Simulation summary

HSE06 hybrid DFT predicts that Pt3Ge2Si2 (space group C2/m) has a calculated bandgap energy of 0.00 eV.